With DFT (PBEsol), we obtain for Ruddlesden-Popper Ba5Hf4O13 (stress-free, space group I4/mmm, the ideal Ruddlesden-Popper cell's axes a ≤ b, single domain at 0 K and fixed strain) (remark: not checked against measurements; its symmetry isn't settled) a b-axis large-signal dielectric constant κ for a ±1 MV/cm field swing of 42.6, an electric-field-induced polarisation in the b direction under 1 MV/cm of 3.69 μC/cm2 and an ESD at 1 MV/cm along b of 1.84 J/cm³. Calculations on perovskite BaTiO3 with 1 Ca for Ba and 1 Hf for Ti in 8 formula units (one quasi-random cell, stress-free, space group R3m, pseudocubic axes a ≤ b ≤ c, single domain at 0 K and fixed strain) with r2SCAN+rVV10 with PBEsol's Born charges and ε∞ (remark: this method missed its lab check; the cell is polar, so this may be a frozen ferroelectric's response) yield a relative permittivity εr in the c direction from the D–E chord between ±1 MV/cm of 52.9, an induced polarization at 1 MV/cm in the stiffer direction along the c axis of 3.98 μC/cm2, an electrostatic energy density stored under a c-axis field of 1 MV/cm in the stiffer sense of 1.94 J/cm³, a polarization change ΔP from 0 to 1 MV/cm along the softer of the ±c directions of 5.21 μC/cm2 and a stored energy density at 1 MV/cm along c (softer field polarity) of 2.80 J/cm³. Calculations on SrZrO3 (perovskite, 8 f.u. cell, 1 Ga in place of Zr, 1 F in place of O) (lowest arrangement found, stress-free, space group P1, pseudocubic axes a ≤ b ≤ c, single domain at 0 K and fixed strain) with DFT-LDA (remark: not checked against measurements; the cell is polar, so this may be a frozen ferroelectric's response) yield a relative permittivity εr in the c direction from the D–E chord between ±1 MV/cm of 33.9, an induced polarization at 1 MV/cm in the stiffer direction along the c axis of 2.90 μC/cm2, an electrostatic energy density stored under a c-axis field of 1 MV/cm in the stiffer sense of 1.45 J/cm³, a polarization change ΔP from 0 to 1 MV/cm along the softer of the ±c directions of 2.93 μC/cm2 and a stored energy density at 1 MV/cm along c (softer field polarity) of 1.46 J/cm³. Calculations on SrZrO3 perovskite with 2 Nb on Zr sites and 1 strontium vacancy per 8 f.u. (lowest arrangement found, stress-free, space group P1, pseudocubic axes a ≤ b ≤ c, single domain at 0 K and fixed strain) with r2SCAN+rVV10 with PBEsol's Born charges and ε∞ (remark: not checked against measurements; the cell is polar, so this may be a frozen ferroelectric's response) yield a b-axis large-signal dielectric constant κ for a ±1 MV/cm field swing of 54.1, an electric-field-induced polarisation at 1 MV/cm along the stiffer of +b and −b of 4.66 μC/cm2, an energy storage density at 1 MV/cm along b, in the stiffer direction of 2.30 J/cm³, a field-induced polarization at 1 MV/cm along b in the softer sense of 4.75 μC/cm2 and a b-axis energy storage density (ESD) at 1 MV/cm in the softer sense of 2.37 J/cm³. With DFT (PBEsol), we obtain for SrTiO3 (perovskite, 8 f.u. cell, 1 Ba in place of Sr, 1 Zr in place of Ti) (one quasi-random cell, stress-free, space group R3, pseudocubic axes a ≤ b ≤ c, single domain at 0 K and fixed strain) (remark: the same calculation in r2SCAN+rVV10 missed its lab check; seems to include a switch that may be irreversible; the cell is polar, so this may be a frozen ferroelectric's response; omits the quantum motion that keeps real SrTiO3 non-polar) a relative permittivity εr in the c direction from the D–E chord between ±1 MV/cm of 240, an induced polarization at 1 MV/cm in the stiffer direction along the c axis of 5.78 μC/cm2, an electrostatic energy density stored under a c-axis field of 1 MV/cm in the stiffer sense of 2.68 J/cm³, a polarization change ΔP from 0 to 1 MV/cm along the softer of the ±c directions of 36.63 μC/cm2 and a stored energy density at 1 MV/cm along c (softer field polarity) of 9.57 J/cm³. Calculations on BaZrO3 perovskite with 1 Ba on Zr sites and 1 oxygen vacancy per 8 f.u. (lowest arrangement found, stress-free, space group P1, pseudocubic axes a ≤ b ≤ c, single domain at 0 K and fixed strain) with DFT (PBEsol) (remark: not checked against measurements; the cell is polar, so this may be a frozen ferroelectric's response) yield a relative permittivity εr in the c direction from the D–E chord between ±1 MV/cm of 48.4, an induced polarization at 1 MV/cm in the stiffer direction along the c axis of 3.89 μC/cm2, an electrostatic energy density stored under a c-axis field of 1 MV/cm in the stiffer sense of 1.91 J/cm³, a polarization change ΔP from 0 to 1 MV/cm along the softer of the ±c directions of 4.50 μC/cm2 and a stored energy density at 1 MV/cm along c (softer field polarity) of 2.32 J/cm³. With DFT (PBEsol), we obtain for rock-salt MgO with 6 Be for Mg in 16 formula units (one quasi-random cell, stress-free, space group P1, pseudocubic axes a ≤ b ≤ c, single domain at 0 K and fixed strain) (remark: not checked against measurements; the rock-salt cell is probably only metastable; the rock-salt cell is far from its ideal form; r2SCAN+rVV10 misses the rise in permittivity seen in real (Be,Mg)O films) a relative permittivity εr in the c direction from the D–E chord between ±1 MV/cm of 16.6, an induced polarization at 1 MV/cm in the stiffer direction along the c axis of 1.35 μC/cm2, an electrostatic energy density stored under a c-axis field of 1 MV/cm in the stiffer sense of 0.67 J/cm³, a polarization change ΔP from 0 to 1 MV/cm along the softer of the ±c directions of 1.41 μC/cm2 and a stored energy density at 1 MV/cm along c (softer field polarity) of 0.71 J/cm³. Calculations on perovskite SrZrO3 with 1 Bi and 1 K for Sr per 8 formula units (lowest arrangement found, stress-free, space group P1, pseudocubic axes a ≤ b ≤ c, single domain at 0 K and fixed strain) with DFT (PBEsol) (remark: not checked against measurements; functionals give different space groups; seems to include a switch that may be irreversible; the cell is polar, so this may be a frozen ferroelectric's response) yield a b-axis large-signal dielectric constant κ for a ±1 MV/cm field swing of 118, an electric-field-induced polarisation at 1 MV/cm along the stiffer of +b and −b of 4.51 μC/cm2, an energy storage density at 1 MV/cm along b, in the stiffer direction of 2.16 J/cm³, a field-induced polarization at 1 MV/cm along b in the softer sense of 16.29 μC/cm2 and a b-axis energy storage density (ESD) at 1 MV/cm in the softer sense of 2.46 J/cm³. With r2SCAN+rVV10 with PBEsol's Born charges and ε∞, we obtain for (K, Ta) co-doped Ruddlesden-Popper Sr5Ti4O13 (2 K on Sr sites and 2 Ta on Ti sites per 2 formula units) (lowest arrangement found, stress-free, space group C2, the ideal Ruddlesden-Popper cell's axes a ≤ b, single domain at 0 K and fixed strain) (remark: this method missed its lab check; the cell is polar, so this may be a frozen ferroelectric's response) a b-axis large-signal dielectric constant κ for a ±1 MV/cm field swing of 118, an electric-field-induced polarisation in the b direction under 1 MV/cm of 10.34 μC/cm2 and an ESD at 1 MV/cm along b of 4.21 J/cm³. With r2SCAN+rVV10 with PBEsol's Born charges and ε∞, we obtain for a perovskite (SrHfO3)_8 cell with Zn occupying 1 and Ta occupying 2 of the Hf positions (lowest arrangement found, stress-free, space group P-1, pseudocubic axes a ≤ b ≤ c, single domain at 0 K and fixed strain) (remark: not checked against measurements) a b-axis large-signal dielectric constant κ for a ±1 MV/cm field swing of 32.9, an electric-field-induced polarisation in the b direction under 1 MV/cm of 2.82 μC/cm2 and an ESD at 1 MV/cm along b of 1.40 J/cm³.